Relaxed structures from a DFT study of interstitial H near the interface of HfO2 on GaN(0001)

They can include metastable forms and reference structures, such as a clean host or a free molecule. Learned potentials proposed many of the starting structures, and made any amorphous part.

A periodic cell (Ga75H5Hf36N75O73, charge +1), relaxed in r2SCAN:
264
Lattice="11.4785 0 0 -0.4415 11.47 0 0.3635 -0.1144 23.3649" pbc="T T T"
N 6.719 0.424 0.077
N 8.931 2.6 0.077
N 5.772 3.388 0.084
N 2.58 3.968 0.084
N 10.931 4.717 0.134
N 4.909 6.373 0.085
N 10.228 7.872 0.056
N 1 10.296 0.084
N 0.564 1.615 0.175
N 7 8.639 0.201
N 4.181 9.389 0.17
N 8.006 5.639 0.264
N 1.841 7.042 0.294
N 9.331 10.933 0.314
N 3.667 0.992 0.353
Ga 0.492 8.513 0.594
Ga 4.372 4.572 0.72
Ga 1.214 5.158 0.72
Ga 8.812 9.086 0.707
Ga 8.478 0.847 0.784
Ga 10.704 2.904 0.815
Ga 7.539 3.791 0.781
Ga 9.822 6.119 0.819
Ga 3.671 7.664 0.823
Ga 5.847 10.091 0.832
Ga 2.804 10.614 0.752
Ga 5.393 1.634 0.863
Ga 2.243 2.202 0.89
Ga 6.638 6.861 0.939
Ga -0.342 11.416 0.973
Ga 1.775 7.088 2.609
N 0.463 8.437 2.637
N 8.463 0.762 2.749
N 4.432 4.583 2.721
N 1.329 5.261 2.707
N 8.876 9.138 2.715
N 2.724 10.667 2.749
N 5.374 1.544 2.798
N 2.265 2.261 2.828
N 10.667 3.006 2.789
N 7.569 3.82 2.755
N 9.772 6.109 2.776
N 6.652 6.859 2.846
N 3.592 7.631 2.777
N 5.815 9.975 2.792
N -0.376 11.418 2.874
Ga 6.706 0.274 3.427
Ga 3.607 0.982 3.405
Ga 8.892 2.535 3.413
Ga 5.791 3.337 3.395
Ga 2.696 4.056 3.41
Ga 11.062 4.802 3.419
Ga 8.011 5.592 3.431
Ga 4.879 6.334 3.438
Ga 10.211 7.899 3.385
Ga 7.124 8.671 3.41
Ga 4.048 9.428 3.413
Ga 0.981 10.146 3.422
Ga 9.306 10.914 3.409
Ga 0.498 1.752 3.462
H 1.858 7.139 4.603
N 6.7 0.243 5.369
N 3.599 0.987 5.357
N 0.495 1.765 5.403
N 8.895 2.529 5.375
N 5.798 3.316 5.35
N 2.699 4.069 5.366
N 11.092 4.822 5.38
N 8.014 5.596 5.382
N 4.907 6.36 5.382
N 10.22 7.89 5.356
N 7.129 8.65 5.368
N 4.045 9.403 5.368
N 0.951 10.156 5.378
N 9.323 10.927 5.365
N 1.824 7.117 5.613
Ga 11.53 -0.027 6.003
Ga 8.46 0.739 6.019
Ga 5.37 1.514 5.974
Ga 2.275 2.263 5.99
Ga 10.651 3.039 6.04
Ga 7.57 3.806 6.002
Ga 4.472 4.575 6.004
Ga 9.779 6.109 6.024
Ga 6.684 6.873 6.017
Ga 8.884 9.155 6.03
Ga 5.812 9.929 6.008
Ga 2.719 10.676 6.009
Ga 1.361 5.278 6.073
Ga 3.645 7.649 6.081
Ga 0.451 8.424 6.082
N 5.38 1.495 7.912
N 2.277 2.27 7.934
N 4.483 4.575 7.944
N 11.533 -0.015 7.956
N 8.465 0.723 7.97
N 10.667 3.049 8.011
N 7.581 3.799 7.951
N 1.375 5.324 8.018
N 9.775 6.105 7.985
N 6.673 6.876 7.976
N 3.588 7.631 8.015
N 0.475 8.39 8.019
N 8.888 9.156 7.987
N 5.8 9.913 7.957
N 2.713 10.675 7.954
Ga 3.617 1.001 8.547
Ga 5.803 3.273 8.541
Ga 6.689 0.219 8.594
Ga 0.528 1.752 8.607
Ga 8.888 2.503 8.591
Ga 2.731 4.041 8.575
Ga 7.998 5.595 8.592
Ga 4.912 6.349 8.628
Ga 1.815 7.121 8.64
Ga 7.122 8.664 8.65
Ga 4.047 9.421 8.626
Ga 0.937 10.193 8.591
Ga 11.084 4.844 8.667
Ga 10.181 7.883 8.675
Ga 9.349 10.929 8.651
N 6.695 0.202 10.538
N 3.641 1.006 10.469
N 5.807 3.253 10.464
N 2.764 4.033 10.505
N 7.973 5.586 10.538
N 0.93 10.199 10.52
N 0.561 1.764 10.581
N 8.889 2.48 10.56
N 4.877 6.351 10.586
N 1.792 7.116 10.617
N 10.175 7.879 10.628
N 7.11 8.679 10.603
N 4.027 9.419 10.572
N 9.373 10.932 10.615
N 11.098 4.856 10.672
Ga 2.368 2.262 11.143
Ga 10.667 3.026 11.088
Ga 7.543 3.781 11.052
Ga 4.526 4.524 11.144
Ga 0.458 8.45 11.139
Ga 2.703 10.719 11.098
Ga 8.436 0.667 11.178
Ga 5.393 1.492 11.171
Ga 1.466 5.273 11.159
Ga 6.668 6.893 11.162
Ga 3.564 7.656 11.209
Ga 11.571 -0.021 11.27
Ga 9.691 6.116 11.312
Ga 5.767 9.944 11.288
Ga 8.87 9.161 11.369
O 10.59 2.804 12.939
O 7.501 3.662 12.915
H 8.846 9.254 12.918
O 2.495 11.031 12.876
O 5.369 1.281 12.974
O 2.507 2.381 13.033
O 4.816 4.219 12.964
O 2.077 5.263 12.963
O 6.405 6.891 13
O 0.617 8.632 13.01
O 0.323 0.083 13.14
O 8.298 0.606 13.101
O 9.215 6.228 13.077
O 3.384 7.871 13.092
O 5.625 9.934 13.144
Hf 8.804 2.466 13.902
Hf 1.534 7.047 13.893
Hf 0.697 1.933 13.989
Hf 6.466 5.096 14.095
Hf 3.919 0.824 14.172
Hf 5.132 8.028 14.197
Hf 1.224 10.198 14.343
Hf 3.367 4.351 14.361
O 4.713 6.029 14.631
Hf 6.87 11.079 14.632
O 11.432 5.979 14.668
O 8.9 4.113 15.048
Hf 9.424 6.192 15.01
O 6.814 9 14.967
O 1.875 0.814 15.172
O 1.486 3.41 15.202
O 3.077 10.445 15.176
O 10.451 1.852 15.371
O 2.414 5.925 15.429
O 7.743 1.709 15.525
O 3.985 2.529 15.464
O 1.443 8.28 15.488
O 5.56 0.386 15.555
O 7.429 6.34 15.588
O 6.02 4.101 15.787
O 11.319 10.167 15.799
O 8.544 10.721 15.868
O 4.283 8.369 16.127
O 9.698 7.94 16.229
Hf 0.692 4.946 16.312
Hf 7.833 8.827 16.64
Hf 10.701 0.181 16.669
Hf 6.003 2.222 16.698
O 9.977 5.255 16.829
Hf 9.347 3.136 16.894
Hf 4.187 10.378 16.859
Hf 2.521 2.206 17.033
Hf 2.974 7.115 17.019
O 6.237 10.162 17.119
Hf 0.003 8.593 17.169
O 2.439 4.344 17.34
O 4.644 5.866 17.328
Hf 6.671 5.463 17.418
O 0.718 6.584 17.511
O 0.837 1.22 17.558
O 7.527 3.446 17.59
O 11.367 3.628 17.624
O 3.54 0.501 17.719
O 6.892 7.508 17.912
O 2.062 8.887 17.883
O 9.788 1.435 18.036
O 4.408 2.805 18.121
O 10.659 10.207 18.192
O 6.128 0.917 18.348
O 8.226 9.572 18.642
Hf 3.821 4.713 18.8
Hf 10.39 5.598 18.827
O 8.421 5.792 18.778
O 4.438 9.833 18.857
O 3.044 6.697 19.106
O 10.438 7.638 19.112
Hf 6.408 10.567 19.134
Hf 11.501 2.266 19.188
O 5.863 4.834 19.249
O 2.077 2.817 19.338
Hf 4.35 1.099 19.622
O 10.039 3.718 19.628
Hf 7.954 7.581 19.684
Hf 2.876 8.9 19.727
Hf 9.662 10.476 19.941
O 11.408 0.569 20.314
O 8.378 0.166 20.418
O 6.476 8.923 20.406
O 2.374 10.703 20.353
O 5.737 0.034 20.739
O 5.545 2.486 20.706
O 1.324 5.174 20.873
O 1.397 7.905 20.938
O 3.888 4.696 20.95
O 10.028 5.899 21.047
O 9.052 8.749 20.992
O 4.038 7.901 21.135
Hf 6.145 4.393 21.153
O 6.918 6.458 21.153
O 11.194 9.848 21.212
O 2.95 1.481 21.295
O 11.643 2.863 21.284
O 7.921 3.409 21.266
Hf 10.852 7.811 21.253
Hf 2.112 3.337 21.4
Hf 7.107 1.324 21.486
Hf 2.675 6.425 21.488
Hf 1.454 -0.061 21.583
Hf 9.961 3.932 21.657
Hf 5.846 8.027 22.009
H 8.265 5.763 22.636
H 3.982 0.981 22.699
H 9.789 10.831 22.666

A periodic cell (Ga75H5Hf36N75O73, charge -1), relaxed in r2SCAN:
264
Lattice="11.4785 0 0 -0.4415 11.47 0 0.3635 -0.1144 23.3649" pbc="T T T"
N 8.935 2.601 0.018
N 5.748 3.375 0.02
N 6.724 0.426 0.083
N 0.592 1.575 0.108
N 2.546 3.984 0.109
N 10.969 4.731 0.095
N 4.896 6.381 0.113
N 1.833 7.021 0.147
N 10.256 7.904 0.067
N 1.003 10.252 0.101
N 8.008 5.642 0.217
N 7.005 8.636 0.207
N 4.169 9.344 0.215
N 9.326 10.947 0.324
N 3.667 0.975 0.352
Ga 7.523 3.792 0.73
Ga 4.357 4.569 0.716
Ga 0.559 8.434 0.704
Ga 8.82 9.096 0.725
Ga 8.482 0.871 0.808
Ga 10.736 2.899 0.756
Ga 1.233 5.26 0.823
Ga 9.833 6.131 0.781
Ga 2.801 10.594 0.766
Ga 5.39 1.628 0.862
Ga 2.246 2.2 0.887
Ga 3.556 7.601 0.9
Ga 5.847 10.083 0.851
Ga 6.648 6.85 0.96
Ga -0.333 11.391 0.972
N 10.734 2.946 2.686
N 7.487 3.801 2.658
N 4.413 4.579 2.711
N 9.789 6.19 2.695
N 0.527 8.403 2.702
N 8.879 9.171 2.721
N 8.477 0.815 2.768
N 5.371 1.531 2.794
N 2.282 2.251 2.82
N 1.306 5.308 2.779
N 3.577 7.615 2.824
N 5.834 9.98 2.803
N 2.735 10.665 2.757
N 6.69 6.835 2.86
N -0.365 11.406 2.868
Ga 6.73 0.29 3.427
Ga 3.614 0.976 3.405
Ga 0.514 1.74 3.44
Ga 8.928 2.658 3.427
Ga 5.772 3.335 3.371
Ga 2.664 4.067 3.399
Ga 10.962 4.773 3.431
Ga 8.1 5.511 3.444
Ga 4.905 6.33 3.426
Ga 1.783 7.088 3.4
Ga 10.226 7.924 3.361
Ga 7.139 8.653 3.411
Ga 4.063 9.416 3.405
Ga 0.988 10.139 3.424
Ga 9.303 10.948 3.409
H 9.334 4.302 4.052
N 5.812 3.314 5.339
N 10.216 7.883 5.347
N 6.698 0.238 5.374
N 3.603 0.993 5.36
N 0.496 1.765 5.392
N 8.892 2.482 5.427
N 2.715 4.066 5.365
N 11.136 4.83 5.429
N 7.982 5.625 5.427
N 4.904 6.36 5.379
N 1.816 7.119 5.369
N 7.128 8.658 5.374
N 4.046 9.408 5.366
N 0.953 10.162 5.383
N 9.327 10.92 5.37
Ga 11.533 -0.027 5.994
Ga 8.459 0.72 6.031
Ga 5.377 1.519 5.965
Ga 2.272 2.274 5.977
Ga 10.652 3.05 6.034
Ga 7.589 3.809 5.994
Ga 4.484 4.573 5.986
Ga 1.396 5.338 6.025
Ga 9.779 6.096 6.01
Ga 6.666 6.886 6.021
Ga 3.578 7.632 5.998
Ga 0.488 8.38 6.015
Ga 8.894 9.144 6.019
Ga 5.806 9.926 6
Ga 2.721 10.678 5.996
N 5.383 1.498 7.913
N 2.277 2.272 7.93
N 4.49 4.574 7.937
N 2.715 10.679 7.949
N 11.533 -0.014 7.956
N 8.462 0.712 7.992
N 10.671 3.047 8.022
N 7.583 3.8 7.96
N 1.391 5.338 8.002
N 9.775 6.106 7.989
N 6.666 6.886 7.992
N 3.575 7.631 7.969
N 0.482 8.384 7.983
N 8.891 9.155 7.988
N 5.799 9.916 7.958
Ga 3.617 1.004 8.536
Ga 5.807 3.278 8.536
Ga 6.685 0.218 8.595
Ga 0.53 1.753 8.6
Ga 8.89 2.502 8.583
Ga 2.732 4.049 8.553
Ga 11.096 4.85 8.64
Ga 7.998 5.599 8.584
Ga 4.899 6.359 8.602
Ga 1.817 7.126 8.618
Ga 7.123 8.669 8.645
Ga 4.042 9.412 8.598
Ga 0.937 10.184 8.565
Ga 10.191 7.881 8.654
Ga 9.352 10.925 8.65
N 6.693 0.205 10.546
N 3.64 1.009 10.463
N 5.809 3.258 10.466
N 2.764 4.036 10.494
N 7.974 5.59 10.543
N 0.931 10.199 10.505
N 0.563 1.765 10.581
N 8.888 2.482 10.564
N 4.873 6.358 10.575
N 1.793 7.122 10.608
N 10.179 7.882 10.621
N 7.112 8.686 10.604
N 4.027 9.419 10.559
N 9.374 10.934 10.621
N 11.101 4.861 10.665
Ga 2.369 2.267 11.133
Ga 10.668 3.031 11.078
Ga 7.545 3.785 11.055
Ga 4.525 4.531 11.133
Ga 1.467 5.279 11.145
Ga 6.664 6.898 11.149
Ga 0.461 8.452 11.131
Ga 2.703 10.72 11.087
Ga 8.436 0.671 11.18
Ga 5.39 1.497 11.167
Ga 3.562 7.66 11.2
Ga 11.575 -0.02 11.263
Ga 9.694 6.12 11.31
Ga 5.765 9.946 11.284
Ga 8.873 9.162 11.365
O 10.59 2.807 12.934
O 7.509 3.673 12.926
H 8.852 9.249 12.916
O 2.501 11.027 12.872
O 5.357 1.294 12.97
O 2.51 2.382 13.026
O 4.816 4.231 12.958
O 2.078 5.269 12.954
O 6.409 6.906 12.994
O 0.618 8.635 13.006
O 0.328 0.084 13.135
O 8.297 0.611 13.11
O 9.229 6.233 13.087
O 3.386 7.878 13.087
O 5.627 9.936 13.145
Hf 8.81 2.47 13.913
Hf 1.534 7.049 13.89
Hf 0.695 1.938 13.985
Hf 6.461 5.111 14.094
Hf 3.912 0.837 14.172
Hf 5.135 8.044 14.191
Hf 1.228 10.2 14.347
Hf 3.364 4.354 14.357
O 4.715 6.044 14.623
O 11.437 5.986 14.675
Hf 6.879 11.085 14.651
Hf 9.431 6.19 15.024
O 6.818 9.004 14.978
O 8.937 4.112 15.064
O 1.867 0.813 15.162
O 1.491 3.423 15.184
O 3.08 10.459 15.179
O 10.457 1.843 15.363
O 2.42 5.924 15.424
O 5.562 0.404 15.55
O 7.751 1.714 15.536
O 3.974 2.54 15.468
O 1.46 8.282 15.482
O 7.436 6.337 15.592
O 6.028 4.104 15.776
O 11.322 10.159 15.802
O 8.548 10.722 15.87
O 4.294 8.39 16.121
O 9.693 7.941 16.238
Hf 0.698 4.946 16.322
Hf 10.714 0.184 16.671
Hf 6 2.236 16.708
Hf 7.829 8.836 16.662
Hf 9.36 3.141 16.917
O 9.999 5.256 16.86
Hf 4.196 10.403 16.863
Hf 2.98 7.136 17.003
Hf 2.507 2.219 17.059
O 6.243 10.185 17.121
Hf 0 8.597 17.197
O 4.645 5.86 17.303
O 2.432 4.36 17.355
Hf 6.666 5.474 17.431
O 0.725 6.594 17.509
O 0.847 1.175 17.561
O 7.528 3.467 17.598
O 11.404 3.554 17.552
O 3.552 0.524 17.715
O 6.865 7.526 17.919
O 2.055 8.914 17.872
O 9.788 1.432 18.039
O 4.421 2.838 18.112
O 10.635 10.218 18.192
O 6.125 0.925 18.342
O 8.2 9.585 18.664
Hf 3.816 4.741 18.81
O 8.424 5.846 18.791
O 4.438 9.839 18.848
Hf 10.398 5.671 18.85
O 3.074 6.735 19.063
O 10.478 7.698 19.097
Hf 11.521 2.272 19.184
Hf 6.39 10.582 19.162
O 2.101 2.747 19.307
O 5.854 4.873 19.256
Hf 4.336 1.152 19.634
O 10.071 3.756 19.589
Hf 7.895 7.609 19.727
Hf 2.866 8.929 19.723
Hf 9.654 10.498 19.948
O 11.414 0.58 20.311
O 8.369 0.185 20.428
O 2.382 10.728 20.375
O 6.438 8.943 20.457
O 5.726 0.07 20.744
O 5.559 2.513 20.672
O 1.366 5.137 20.727
O 1.368 7.907 20.857
O 3.895 4.701 20.964
O 10.056 5.935 21.035
O 9.046 8.76 20.987
O 4.01 7.915 21.125
O 7.925 3.445 21.237
Hf 6.136 4.418 21.178
O 6.889 6.471 21.172
O 11.178 9.883 21.231
O 2.967 1.52 21.303
O 11.642 2.877 21.264
Hf 10.854 7.857 21.296
Hf 2.108 3.357 21.448
Hf 7.107 1.36 21.503
Hf 2.641 6.443 21.451
Hf 1.454 -0.043 21.62
Hf 9.972 3.953 21.649
Hf 5.783 8.032 22.084
H 8.244 5.789 22.6
H 3.989 0.963 22.698
H 9.774 10.853 22.676

A periodic cell (Ga75H5Hf36N75O73, charge -1), relaxed in r2SCAN:
264
Lattice="11.4785 0 0 -0.4415 11.47 0 0.3635 -0.1144 23.3649" pbc="T T T"
N 6.731 0.425 0.08
N 0.604 1.641 0.119
N 8.959 2.611 0.077
N 5.792 3.385 0.079
N 2.581 3.985 0.113
N 10.986 4.747 0.134
N 4.905 6.38 0.103
N 1.859 7.015 0.102
N 10.262 7.884 0.061
N 1.008 10.271 0.063
N 6.988 8.641 0.162
N 4.159 9.35 0.2
N 8.03 5.648 0.27
N 9.341 10.948 0.276
N 3.684 0.981 0.373
Ga 4.384 4.575 0.725
Ga 0.581 8.431 0.664
Ga 8.81 9.093 0.676
Ga 8.499 0.848 0.804
Ga 10.743 2.936 0.813
Ga 7.563 3.798 0.79
Ga 1.272 5.273 0.8
Ga 9.855 6.139 0.848
Ga 5.835 10.079 0.837
Ga 2.793 10.599 0.786
Ga 5.409 1.631 0.878
Ga 2.267 2.211 0.902
Ga 6.644 6.868 0.937
Ga 3.563 7.608 0.882
Ga -0.326 11.429 0.931
N 0.59 8.355 2.611
N 8.807 9.129 2.627
N 4.46 4.577 2.721
N 0.094 0.046 2.8
N 8.502 0.748 2.763
N 5.393 1.541 2.809
N 2.293 2.273 2.832
N 10.685 3.042 2.783
N 7.594 3.825 2.759
N 1.374 5.313 2.761
N 9.802 6.162 2.797
N 6.67 6.851 2.841
N 3.604 7.617 2.81
N 5.806 9.984 2.791
N 2.696 10.663 2.77
Ga 6.741 0.27 3.425
Ga 3.611 0.965 3.407
Ga 0.517 1.788 3.449
Ga 8.92 2.526 3.409
Ga 5.814 3.337 3.395
Ga 2.712 4.066 3.406
Ga 11.085 4.841 3.415
Ga 8.053 5.611 3.429
Ga 4.905 6.335 3.429
Ga 1.817 7.105 3.377
Ga 10.261 8.037 3.413
Ga 7.12 8.672 3.388
Ga 4.037 9.429 3.402
Ga 0.876 10.119 3.44
Ga 9.402 10.838 3.429
H 10.656 9.61 4.058
N 6.704 0.243 5.375
N 3.612 0.995 5.363
N 0.505 1.758 5.398
N 8.904 2.534 5.38
N 5.809 3.312 5.354
N 2.712 4.068 5.37
N 11.099 4.807 5.386
N 8.012 5.588 5.386
N 4.918 6.357 5.379
N 1.816 7.117 5.356
N 10.206 7.824 5.428
N 7.145 8.651 5.358
N 4.061 9.405 5.367
N 0.995 10.171 5.423
N 9.305 10.955 5.41
Ga 8.458 0.75 6.027
Ga 5.377 1.513 5.968
Ga 2.28 2.267 5.981
Ga 10.668 3.034 6.033
Ga 7.578 3.806 5.996
Ga 4.482 4.575 5.992
Ga 1.379 5.338 6.006
Ga 9.778 6.076 6.04
Ga 6.69 6.877 6.004
Ga 3.582 7.632 5.994
Ga 0.485 8.386 6.018
Ga 8.912 9.148 6.023
Ga 5.823 9.919 5.996
Ga 2.743 10.679 6.008
Ga 11.098 11.427 5.998
N 5.387 1.494 7.916
N 2.282 2.267 7.934
N 4.492 4.571 7.94
N 11.54 -0.018 7.964
N 8.463 0.728 7.989
N 10.674 3.041 8.017
N 7.587 3.797 7.956
N 1.383 5.331 7.983
N 9.775 6.083 8.011
N 6.68 6.875 7.976
N 3.581 7.625 7.966
N 0.491 8.378 7.992
N 8.894 9.154 7.997
N 5.81 9.909 7.955
N 2.73 10.677 7.964
Ga 3.623 1.001 8.543
Ga 5.809 3.272 8.537
Ga 2.731 4.046 8.548
Ga 6.691 0.215 8.594
Ga 0.536 1.746 8.602
Ga 8.894 2.505 8.593
Ga 7.999 5.59 8.597
Ga 4.909 6.355 8.595
Ga 1.821 7.119 8.612
Ga 10.197 7.875 8.648
Ga 7.131 8.662 8.643
Ga 4.052 9.406 8.6
Ga 0.947 10.179 8.565
Ga 9.354 10.927 8.643
Ga 11.1 4.838 8.652
N 6.696 0.198 10.545
N 3.644 1.006 10.471
N 5.814 3.251 10.466
N 2.766 4.032 10.489
N 0.936 10.192 10.508
N 0.567 1.76 10.584
N 8.893 2.479 10.57
N 7.974 5.581 10.55
N 4.88 6.352 10.569
N 1.799 7.111 10.604
N 10.184 7.874 10.618
N 7.115 8.676 10.603
N 4.033 9.411 10.561
N 9.377 10.93 10.617
N 11.107 4.85 10.67
Ga 2.372 2.263 11.136
Ga 10.674 3.023 11.086
Ga 7.547 3.777 11.063
Ga 4.528 4.525 11.126
Ga 1.471 5.272 11.145
Ga 0.466 8.443 11.125
Ga 2.708 10.713 11.085
Ga 8.44 0.663 11.179
Ga 5.395 1.49 11.169
Ga 6.667 6.891 11.154
Ga 3.566 7.652 11.197
Ga 11.579 -0.028 11.26
Ga 9.699 6.114 11.308
Ga 5.77 9.937 11.283
Ga 8.879 9.155 11.358
O 10.593 2.794 12.94
O 7.508 3.659 12.931
H 8.855 9.242 12.909
O 2.504 11.02 12.871
O 5.362 1.285 12.973
O 2.511 2.381 13.031
O 4.813 4.22 12.953
O 2.074 5.253 12.955
O 6.409 6.891 12.996
O 0.624 8.619 13.003
O 0.33 0.072 13.134
O 8.3 0.597 13.109
O 9.237 6.22 13.084
O 3.388 7.861 13.085
O 5.629 9.924 13.145
Hf 8.811 2.455 13.914
Hf 1.535 7.034 13.891
Hf 0.697 1.922 13.989
Hf 6.456 5.095 14.096
Hf 3.917 0.821 14.174
Hf 5.137 8.03 14.19
Hf 1.231 10.185 14.342
Hf 3.36 4.334 14.35
O 4.712 6.026 14.624
Hf 6.883 11.07 14.648
O 11.44 5.97 14.68
Hf 9.432 6.173 15.02
O 6.822 8.988 14.974
O 8.942 4.093 15.065
O 1.874 0.796 15.162
O 1.489 3.403 15.199
O 3.085 10.437 15.173
O 10.461 1.829 15.367
O 2.42 5.902 15.428
O 5.564 0.387 15.549
O 7.753 1.694 15.534
O 3.977 2.526 15.468
O 1.46 8.265 15.479
O 7.437 6.317 15.587
O 6.034 4.084 15.778
O 11.328 10.145 15.799
O 8.554 10.707 15.866
O 4.3 8.368 16.119
O 9.698 7.928 16.227
Hf 0.699 4.934 16.328
Hf 10.718 0.168 16.672
Hf 6.003 2.215 16.708
Hf 7.836 8.821 16.656
Hf 9.363 3.124 16.917
O 9.994 5.246 16.857
Hf 4.198 10.382 16.859
Hf 2.99 7.113 17.004
Hf 2.514 2.201 17.06
O 6.247 10.169 17.115
Hf 0.001 8.577 17.188
O 4.654 5.839 17.309
O 2.429 4.34 17.37
Hf 6.676 5.453 17.432
O 0.728 6.581 17.515
O 0.845 1.175 17.557
O 7.533 3.442 17.597
O 11.394 3.566 17.586
O 3.557 0.505 17.709
O 6.888 7.503 17.913
O 2.063 8.893 17.86
O 9.793 1.415 18.039
O 4.426 2.818 18.114
O 10.651 10.199 18.191
O 6.126 0.911 18.346
O 8.211 9.573 18.654
Hf 3.825 4.717 18.814
O 8.421 5.804 18.799
O 4.443 9.813 18.839
Hf 10.396 5.629 18.853
O 3.082 6.712 19.062
O 10.434 7.661 19.094
Hf 11.522 2.257 19.196
Hf 6.394 10.562 19.155
O 2.114 2.701 19.321
O 5.867 4.844 19.258
Hf 4.33 1.136 19.635
O 10.056 3.724 19.609
Hf 7.923 7.588 19.717
Hf 2.861 8.92 19.713
Hf 9.66 10.477 19.943
O 11.399 0.571 20.325
O 2.382 10.735 20.33
O 8.368 0.162 20.425
O 6.452 8.916 20.432
O 5.723 0.045 20.739
O 5.557 2.494 20.699
O 1.382 5.098 20.72
O 1.363 7.876 20.825
O 3.912 4.682 20.963
O 10.063 5.907 21.042
O 9.054 8.751 20.994
O 4.007 7.917 21.11
Hf 6.151 4.405 21.178
O 6.903 6.454 21.168
O 11.206 9.854 21.191
O 2.978 1.494 21.323
O 11.641 2.87 21.271
O 7.934 3.415 21.264
Hf 10.857 7.832 21.294
Hf 2.656 6.422 21.417
Hf 7.104 1.329 21.5
Hf 2.111 3.326 21.475
Hf 1.469 -0.063 21.601
Hf 9.976 3.935 21.665
Hf 5.785 8.022 22.061
H 8.294 5.773 22.643
H 9.776 10.873 22.629
H 4.002 0.962 22.72
